Computed values

## Y2Rh (Pnma)
DFT (r2SCAN) results
reflectance (450 nm): 50 %
reflectance (550 nm): 48 %
reflectance (633 nm): 46 %
reflectance (650 nm): 48 %

## LaZn2Ga2 (I4/mmm)
DFT (r2SCAN) results
reflectance (450 nm): 54 %
reflectance (550 nm): 56 %
reflectance (633 nm): 54 %
reflectance (650 nm): 54 %

## WMo3 (Cmmm)
DFT (r2SCAN) results
reflectance (450 nm): 60 %
reflectance (550 nm): 58 %
reflectance (633 nm): 59 %
reflectance (650 nm): 59 %

## AuSn (Cmcm)
DFT (r2SCAN) results
reflectance (450 nm): 67 %
reflectance (550 nm): 78 %
reflectance (633 nm): 84 %
reflectance (650 nm): 85 %

## Nb5Ge2Sb (I4/mcm)
DFT (r2SCAN) results
reflectance (450 nm): 47 %
reflectance (550 nm): 50 %
reflectance (633 nm): 52 %
reflectance (650 nm): 52 %

## BaCuAgAs2 (I-4m2)
DFT (r2SCAN) results
reflectance (450 nm): 41 %
reflectance (550 nm): 45 %
reflectance (633 nm): 48 %
reflectance (650 nm): 49 %

## Y2Ni4AgGe3 (P-4m2)
DFT (r2SCAN) results
reflectance (450 nm): 42 %
reflectance (550 nm): 53 %
reflectance (633 nm): 57 %
reflectance (650 nm): 56 %

## Mg2CuIn (I4/mmm)
DFT (r2SCAN) results
reflectance (450 nm): 78 %
reflectance (550 nm): 79 %
reflectance (633 nm): 78 %
reflectance (650 nm): 78 %

## Cu6Ga2Al (C2/m)
DFT (r2SCAN) results
reflectance (450 nm): 60 %
reflectance (550 nm): 68 %
reflectance (633 nm): 70 %
reflectance (650 nm): 70 %

## Ni6Zn5Si (Immm)
DFT (r2SCAN) results
reflectance (450 nm): 41 %
reflectance (550 nm): 56 %
reflectance (633 nm): 61 %
reflectance (650 nm): 62 %

## Y3Zr3TaN8 (R-3m)
DFT (r2SCAN) results
reflectance (450 nm): 23 %
reflectance (550 nm): 12 %
reflectance (633 nm): 6 %
reflectance (650 nm): 5 %

## TbMgCo4 (F-43m)
DFT (r2SCAN) results
reflectance (450 nm): 55 %
reflectance (550 nm): 62 %
reflectance (633 nm): 66 %
reflectance (650 nm): 67 %

## Fe3Pd2 (P4/mmm)
DFT (r2SCAN) results
reflectance (450 nm): 57 %
reflectance (550 nm): 58 %
reflectance (633 nm): 61 %
reflectance (650 nm): 62 %

## TiPt9Zn2 (P4/mmm)
DFT (r2SCAN) results
reflectance (450 nm): 64 %
reflectance (550 nm): 69 %
reflectance (633 nm): 65 %
reflectance (650 nm): 64 %

## Pd4Au3Sn2 (C2/m)
DFT (r2SCAN) results
reflectance (450 nm): 47 %
reflectance (550 nm): 51 %
reflectance (633 nm): 59 %
reflectance (650 nm): 61 %

## Sc2HfTiN4 (P2/m)
DFT (r2SCAN) results
reflectance (450 nm): 16 %
reflectance (550 nm): 15 %
reflectance (633 nm): 57 %
reflectance (650 nm): 62 %

## ScRh5In4 (P4/mmm)
DFT (r2SCAN) results
reflectance (450 nm): 42 %
reflectance (550 nm): 47 %
reflectance (633 nm): 50 %
reflectance (650 nm): 50 %

## Sc6PdAs2Se3 (C2/m)
DFT (r2SCAN) results
reflectance (450 nm): 33 %
reflectance (550 nm): 31 %
reflectance (633 nm): 27 %
reflectance (650 nm): 27 %

## CaAgZnAl (F-43m)
DFT (r2SCAN) results
reflectance (450 nm): 65 %
reflectance (550 nm): 75 %
reflectance (633 nm): 80 %
reflectance (650 nm): 80 %

## CaCu5In2 (Immm)
DFT (r2SCAN) results
reflectance (450 nm): 59 %
reflectance (550 nm): 75 %
reflectance (633 nm): 78 %
reflectance (650 nm): 79 %

## SrNiBN (P4/nmm)
DFT (r2SCAN) results
reflectance (450 nm): 36 %
reflectance (550 nm): 41 %
reflectance (633 nm): 43 %
reflectance (650 nm): 43 %

## LaRh3BP (Cmcm)
DFT (r2SCAN) results
reflectance (450 nm): 45 %
reflectance (550 nm): 47 %
reflectance (633 nm): 48 %
reflectance (650 nm): 49 %

## NbV8W3 (P3m1)
DFT (r2SCAN) results
reflectance (450 nm): 63 %
reflectance (550 nm): 60 %
reflectance (633 nm): 60 %
reflectance (650 nm): 60 %

## CaPtGa2Al (Imm2)
DFT (r2SCAN) results
reflectance (450 nm): 50 %
reflectance (550 nm): 67 %
reflectance (633 nm): 68 %
reflectance (650 nm): 67 %